A neutral Al-site vacancy (V_Al) (site 1 of 6) in WAl3 (C2/m) (W-rich case, periodic cell with 32 atoms) was studied in PET-OMAD-S (machine-learned potential) (remark: doubtful: the cell isn't fully relaxed), where its formation energy equals 1.7 eV. Within r2SCAN, CaCu2Zn3 (P6/mmm) is found to have a lattice constant a of 5.186 Å and a c lattice constant of 4.133 Å.